Computed values

| Formula | Space group | System | Functional | Result |
|---|---|---|---|---|
| Cs2Te3 | No. 36 | - | HSE06 | κ_L along a at 300 K (HSE06, BTE) 0.29 W/m-K; κ_ph,b (300 K, HSE06 BTE) 0.25 W/m-K; c-axis lattice thermal conductivity at 300 K from the Boltzmann transport equation with HSE06 0.24 W/m-K; thermal-conductivity-weighted median phonon mean free path at 300 K from HSE06 BTE calculations 7.3 nm; direction-averaged LTC in the isotopically pure limit at 300 K (phonon BTE at the HSE06 level) 0.26 W/m-K; relative contribution of four-phonon processes to the scattering of heat-carrying modes at 300 K, from the Boltzmann transport equation with HSE06 16.4 % |
| Y2Mn5Co12 | R-3m | - | r2SCAN+DMFT at 600 K with a fixed double counting | relative change in resistivity for a tenfold reduction in the assumed scattering rate 6 %; thermoelectric power factor S²σ of the paramagnetic phase at 600 K from DMFT 0.0 μW/(cm K²); κ_el (DMFT, PM phase, T = 600 K) 14.3 W/m-K |
| Cu2SiSe3 | Cc | - | r2SCANh, of the electrons alone, at long wavelengths | double refraction 0.136; refractive index 2.923 |
| Pd2TlSe3 | No. 164 | temperature: 300 | HSE06 | lattice contribution to the thermal conductivity at 300 K, maximum over all directions (Boltzmann transport, HSE06) 1.44 W/m-K; direction-averaged LTC in the isotopically pure limit at 300 K (phonon BTE at the HSE06 level) 1.10 W/m-K; relative contribution of four-phonon processes to the scattering of heat-carrying modes at 300 K, from the Boltzmann transport equation with HSE06 21.8 %; thermal-conductivity-weighted median phonon mean free path at 300 K from HSE06 BTE calculations 7.7 nm; κ_L along a at 300 K (HSE06, BTE) 1.44 W/m-K; κ_ph,b (300 K, HSE06 BTE) 1.44 W/m-K |
| Ge2Po | No. 63 | - | HSE06, intrinsic part, bands filled at 300 K | spin Hall conductivity (HSE06) 166 ħ/e S/cm; unconventional spin Hall conductivity (HSE06, spin polarisation along the spin flow) 152 ħ/e S/cm |
| Ca3SbBO3 | P63/mmc | temperature: 300, mass of: Sb, mass: 74.9 | Boltzmann equation in r2SCAN, with Sb's mass set to 74.9 | κ_l,avg (300 K, BTE, r2SCAN, mass of one element modified) 2.72 W/m-K; lattice thermal conductivity along the most conductive direction at 300 K (BTE, r2SCAN, atomic mass of one element changed) 2.91 W/m-K; lowest directional κ_L at 300 K (r2SCAN, phonon BTE, mass of one element altered) 2.62 W/m-K; κ_L,max/κ_L,min at 300 K (r²SCAN, BTE, mass of one element modified) 1.11; direction-averaged κ_L at 300 K without isotope scattering (r2SCAN phonon BTE, modified atomic mass for one element) 2.76 W/m-K; mean fractional linewidth ⟨Γ/ω⟩ at T = 300 K from the phonon BTE (r2SCAN, one element assigned a different mass) 4.07 % |
| β-GaO2H | - | - | strained cells' stresses (r2SCAN+rVV10) | longitudinal elastic constant c_l (input to AMSET) 304 GPa |
| Sc3AuO | I4/mcm | (100) surface | r2SCAN | γ_surf 1.57 J/m^2 |
| PtTe2 | P-3m1 | - | r2SCAN+D4 | shear modulus G 34 GPa; Young's modulus E 84 GPa |
| Al3Ti2Hf3 | No. 193 | (11-21) face | r2SCAN | γ_surf 2.10 J/m^2 |
| Zr3HfN4 | No. 166 | - | G₀W₀@r2SCAN | G0W0 quasiparticle lifetime of electrons 2 eV above the Fermi level 7.2 fs; electron inelastic mean free path λ at 2 eV in the G0W0 approximation 6.7 nm; electron inelastic mean free path λ at 5 eV in the G0W0 approximation 1.1 nm; inelastic lifetime τ of 2 eV holes in the G0W0 approximation 6.4 fs; hole IMFP at 2 eV (G0W0) 5.73 nm |
| trigonal BaSi2 | - | (10-11) face | r2SCAN | γ_surf 0.50 J/m^2 |
| CuRb3O2 | No. 14 | - | an optimally tuned hybrid with spin-orbit coupling | calculated energy gap 4.08 eV |
| GaNb5Sb2 | No. 140 | - | r2SCAN | formation energy from the elements -0.39 eV atom⁻¹ |
| Sr4BaO5 | No. 166 | - | r2SCAN+rVV10 | shear modulus G 55 GPa; Young's modulus E 138 GPa |
| wolframite-type NbScO4 | No. 13 | - | Boltzmann equation in r2SCAN | r2SCAN BTE coherent share of κ_lat at 300 K 6.06 %; ratio of maximum to minimum directional lattice thermal conductivity at 300 K from the Boltzmann transport equation with the r2SCAN functional 1.83; lowest directional κ_L at 300 K (r2SCAN) 5.69 W/m-K; mean relative phonon linewidth at 300 K (BTE, r2SCAN) 1.87 %; average lattice thermal conductivity at 300 K from the Boltzmann transport equation with r2SCAN 8.31 W/m-K |